DFT results

non-crystalline SiO₂ with 4.1 surface OH groups per square nanometer, (2,4-dimethylpentadienyl)(ethylcyclopentadienyl)ruthenium adsorbed on a full inhibitor layer of trimethoxy(propyl)silane (bound by Si(nPr)(OMe)3 + H* → SiC5H13O2* + CH4O; 2.8 per nm²), 1.45 nm² supercell / ωB97M-V//r2SCAN+rVV10 (remark: not checked against measurements; one patch of a glass that a learned potential made; the slab has a lower form) / molecular ΔE_ads (negative for binding) -0.75 eV